First-principles data

rhombohedral RbYS2 (No. 166), [11-20]–[0001] shear strain: +2.4%
functional: PBEsol
total energy per atom referenced to zero strain: 1.346 meV atom⁻¹
shear stress σs: 0.680 GPa

monoclinic Cu2HgZrS2Te2 (No. 5), -1.5% [001] uniaxial strain
functional: r²SCAN
total energy per atom referenced to zero strain: 0.507 meV atom⁻¹
stress along the uniaxial loading direction (positive for tension): -0.405 GPa

CoNi5S8 (F-43m), +0.8% uniaxial strain along [110]
functional: PET-MAD-S 1.6 (machine-learned potential)
total energy per atom referenced to zero strain: 0.443 meV atom⁻¹
stress along the uniaxial loading direction (positive for tension): 1.186 GPa

tetragonal YPd6Sb (No. 123), +2.4% [001] uniaxial strain
functional: PET-MAD-S 1.6 (machine-learned potential)
total energy per atom referenced to zero strain: 3.651 meV atom⁻¹
stress along the uniaxial loading direction (positive for tension): 2.947 GPa

Pd2B (Pnnm), +2.25% biaxial strain in the (001) plane, other dimensions held
functional: SevenNet-l3i5 (machine-learned potential)
total energy per atom referenced to zero strain: 14.17 meV atom⁻¹
mean biaxial stress (tension positive): 7.238 GPa

cubic antiperovskite Ba3SnO, biaxial ε∥ = +1.5%, (001) plane
functional: SCAN+rVV10
total energy per atom referenced to zero strain: 3.938 meV atom⁻¹
mean biaxial stress (tension positive): 1.342 GPa

trigonal MgZn2O3 (No. 156), +2.4% [11-20] uniaxial strain
functional: SevenNet-l3i5+D3(BJ) (machine-learned potential)
total energy per atom referenced to zero strain: 2.288 meV atom⁻¹
stress along the uniaxial loading direction (positive for tension): 2.527 GPa

Si (Ia-3), +3.6% uniaxial strain along [001]
functional: MS0
total energy per atom referenced to zero strain: 13.76 meV atom⁻¹
stress along the uniaxial loading direction (positive for tension): 6.788 GPa